1. amorphous ZrO2/amorphous Al2O3 heterostructure, Zr atom (bonded to 5 O at 1.97 to 2.29 Å; 2.1 Å from the defect's centre; 0.4 Å into the amorphous ZrO2 from the interface) at an O vacancy (charge 0; 0.3 Å into the amorphous Al2O3 from the interface) in a stack: HSE06 (remark: one small model of the interface) intrinsic-atomic-orbital (IAO) charge of Zr (ground state) 1.42 e
2. o-Hf0.5Zr0.5O2(100) on a-SiO2, Zr atom (bonded to 7 O at 2.04 to 2.25 Å; 6.3 Å into the orthorhombic Hf0.5Zr0.5O2 from the interface) in a stack: HSE06 (remark: one small model of the interface; the alloy is an ordered stand-in) intrinsic-atomic-orbital (IAO) charge of Zr (ground state) 1.61 e
3. (001)-oriented monoclinic ZrO2 on amorphous SiO2, Zr atom (bonded to 7 O at 2.07 to 2.35 Å; 6.3 Å into the monoclinic ZrO2 from the interface) in a stack: HSE06 (remark: one small model of the interface) intrinsic-atomic-orbital (IAO) charge of Zr (ground state) 1.60 e